First-principles data

Formula  Case  Method  Remark  log10 of the reactive uptake coefficient at 300 °C, excluding site blocking by the layer
reaction Ir(hfac)(CO)2* → Ir(hfac)(CO)* + CO* on Ir(211) precovered with 7.7 NH per nm²  1.82 nm² cell, hfac: hexafluoroacetylacetonate  harmonic transition-state theory on optB88-vdW//rev-vdW-DF2  the same calculation in rev-vdW-DF2 missed its lab check on clean surfaces' barriers; may be too fast, as any rise to the separated fragments isn't counted  0.0
reaction (CH3)2NNH2* → N(CH3)2* + NH2* on Ru(0001) precovered with 1.3 dmbd per nm²  1.59 nm² cell, dmbd: 2,3-dimethylbutadiene  harmonic transition-state theory on rev-vdW-DF2  this method missed its lab check on clean surfaces' barriers; any barrier to entering the layer is left out; may be too fast, as any rise to the separated fragments isn't counted  0.0